[DFT-r2SCAN] Cr₄AgCdSe₈ in F-43m: mass per unit volume = 5.673 g cm⁻³, average nearest-neighbor distance = 2.548 Å, cell parameter a = 10.75 Å, average distance from the Cd site to its 4 nearest neighbors = 2.599 Å
[DFT-r2SCAN] PbSn₂Mg₂Te₅ in I4mm, +3% uniaxial strain along [110], other dimensions held: strain energy Es = 8.139 meV atom⁻¹, longitudinal stress in uniaxial tension (+) or compression (−) = 2.662 GPa